Computed values

| Crystal | Symmetry | System | experimental value | Functional | Result |
|---|---|---|---|---|---|
| MgZrN2 | I41/amd | - | - | r2SCAN+rVV10 | density 5.24 g/cm³; energy above competing phases -113 meV/atom; cohesive energy 6.02 eV/atom |
| GaAsSe | Pbam | - | - | r2SCAN+rVV10 | density 5.09 g/cm³; energy above competing phases -1 meV/atom; cohesive energy 3.42 eV/atom |
| ScPt3 | Amm2 | no spin | - | DFT-r2SCAN | density 16.47 g/cm³; cohesive energy 6.29 eV/atom; states at Fermi level 0.732 per eV per atom |
| orthorhombic barium aluminum phosphide Ba3Al2P4 | Pnma | - | Ba3Al2P4 (orthorhombic): density = 4.042 g/cm³ (200 K, calculated from X-ray cell) | DFT-r2SCAN | density 3.97 g/cm³; energy above competing phases -14 meV/atom; cohesive energy 4.17 eV/atom |
| tetragonal intermetallic Ta4MoMn | P4/mmm | - | - | DFT-r2SCAN | density 14.85 g/cm³; energy above competing phases 23 meV/atom; cohesive energy 6.88 eV/atom; states at Fermi level 0.56 per eV per atom |
| hexagonal potassium telluride K2Te2 | P63/mmc | - | - | DFT-r2SCAN | density 3.29 g/cm³; energy above competing phases -15 meV/atom; cohesive energy 2.58 eV/atom |
| monoclinic O5SiSm2 | P21/c | - | density = 6.36 g/cm³ | DFT-r2SCAN | density 6.40 g/cm³; energy above competing phases -52 meV/atom |
| trigonal CdSb4Te7 | P-3m1 | - | - | vdW-DF3-opt2 | density 6.52 g/cm³; energy above competing phases 8 meV/atom |
| rhombohedral B6O18ScSr6Y | R-3 | - | - | DFT-r2SCAN | density 4.19 g/cm³; energy above competing phases -9 meV/atom; cohesive energy 6.54 eV/atom |
| antifluorite CMg2 | - | no spin | CMg2 (cubic, Fm-3m): density = 2.503 g/cm³ | DFT-r2SCAN | density 2.53 g/cm³; cohesive energy 3.52 eV/atom |
| tetragonal cerium nickel boride CeNiB4 | I4/mmm | - | - | r2SCAN+rVV10 | density 6.53 g/cm³; energy above competing phases -18 meV/atom; cohesive energy 6.36 eV/atom; states at Fermi level 0.68 per eV per atom |
| brannerite-type MgV2O6 | C2/m | - | - | DFT-r2SCAN | density 3.65 g/cm³; energy above competing phases 13 meV/atom; cohesive energy 5.78 eV/atom |